First-principles data

| crystal | space group | system | theory | remark | result |
|---|---|---|---|---|---|
| Sc2MnCuSi4 | Amm2 | +2.4% biaxial strain in the (001) plane, other dimensions held | BEEF-vdW | - | electronic DOS in a window of about ±0.2 eV centered on the Fermi energy 0.526 states/eV per atom; energy relative to the unstrained structure 16.64 meV atom⁻¹; average in-plane stress (tensile positive) 7.368 GPa |
| Sn2ZrSe4Te2 | #164 | - | vdW-DF2 | - | V/N 32.1 Å³/atom |
| HfTaAg | #129 | - | r2SCAN meta-GGA | - | enthalpy of formation -0.05 eV atom⁻¹ |
| AgNi3Al4 | #123 | - | SevenNet-0 (machine-learned potential) | without LO-TO splitting | top zone-centre optical mode 375 1/cm |